Computed values

formula & space group & system & method & remark & result \\
\hline
sodium hydrogen selenate & P2$_{1}$/c, No. 14 & - & r²SCAN & - & rms vibrational amplitude of sodium along a single axis at T = 0 K 0.069 Å; rms vibrational amplitude of hydrogen along a single axis at T = 0 K 0.132 Å; rms vibrational amplitude of selenium along a single axis at T = 0 K 0.043 Å; rms vibrational amplitude of oxygen along a single axis at T = 0 K 0.069 Å \\
InNbTeO$_{5}$(TeO$_{3}$) & Pca2$_{1}$, No. 29 & - & r²SCAN & - & upper bound on the polarization switching barrier 135 meV atom⁻¹; polar well depth ΔE per atom (upper bound) 67.4 meV atom⁻¹; upper limit of the intrinsic coercive field 74.5 MV/cm; nonpolar reference energy per atom above the polar state 101 meV atom⁻¹ \\
Ca$_{12}$Bi$_{4}$PN$_{3}$ & Im$\bar{3}$m, No. 229 & - & r²SCAN+rVV10 & without LO-TO splitting & highest-frequency Γ mode without LO–TO splitting 467 cm^-1 \\
Ti3P-type Nb$_{3}$Si & P4$_{2}$/n, No. 86 & at 300 K & r²SCAN & - & percentage ratio of third-order to harmonic forces under classical thermal sampling 12; four-phonon scattering as a percentage of all scattering of heat-carrying phonons 2; Wigner coherence term as a percentage of total κ$_{L}$ 2 \\
Ca$_{3}$Te$_{2}$Se & Immm, No. 71 & - & r²SCAN+rVV10 & - & RMS atomic displacement (Se, a axis, 298 K) 0.094 Å; b-axis RMS displacement of Se at 298 K 0.105 Å; r.m.s. amplitude of thermal vibration of Se along the c-axis at T = 298 K 0.096 Å \\
Ca$_{2}$FeO$_{3}$Cl & P4/nmm, No. 129 & - & r²SCAN+U & - & closest Fe–O contact distance 1.89 Å; closest Ca–O contact distance 2.22 Å; closest Ca–Cl contact distance 2.94 Å \\
ZnGeSe$_{2}$ & P3m1, No. 156 & at 300 K & r²SCAN+rVV10 & - & cutoff frequency for 50% of the phonon heat transport 41 cm^-1; cutoff frequency for 90% of the phonon heat transport 86 cm^-1 \\
NaPdPS$_{4}$ & I4/mcm, No. 140 & hole carriers & HSE06 with spin–orbit coupling & - & thermopower at 600 K for a doping level of 1e+18 cm⁻³ 634 uV/K; thermopower at 600 K for a doping level of 1e+19 cm⁻³ 437 uV/K; thermopower at 600 K for a doping level of 1e+20 cm⁻³ 246 uV/K; thermopower at 600 K for a doping level of 1e+21 cm⁻³ 101 uV/K \\